Calculated properties

Compound  Symmetry  Functional  ΔE_f [eV per atom]
triclinic Hg3S4Tl2  P1, No. 1  r2SCAN+rVV10  -0.24
orthorhombic BrCl3Cs2Zn  P2_12_12_1, No. 19  HSEsol  -1.81